CsRb2MgI5 in Immm | r2SCAN+D3(BJ)-ATM (remark: without LO-TO splitting) | ω_max(Γ) 216 cm-1
Hg7Se6Te in R3m | DFT-r2SCAN | cell parameter a 4.412 Å | c-axis length 75.67 Å | density 7.830 g/cc | mean nearest-neighbour distance 2.685 Å | min. Hg–1NN distance 2.650 Å | longest Hg–X distance (X = first-shell neighbor) 2.841 Å
TiSnTe4 in P3m1, -1.5% biaxial strain in the (0001) plane | DFT-HSE06 | calculated E_gap 0.0 eV
CaScP in P4/nmm | DFT-HSE06 | calculated E_gap 0.0 eV